Calculations on the gas-phase ion-pair formation e⁻ + BH(OMe) → BH⁻ + OCH3⁺ (rearranged) + e⁻ with CCSD(T)//ωB97X-D3(BJ) (remark: not checked against measurements) yield a thermochemical threshold at 0 K of 12.03 eV.
Calculations on the gas-phase dissociative electron attachment e⁻ + Zr(MeCp)2(OMe) → Zr(MeCp)(OMe)⁻ + MeCp with ωB97M-V//ωB97X-D3(BJ) (remark: not checked against measurements; a ground state's spin is unsure) yield a thermochemical threshold at 0 K of 4.08 eV.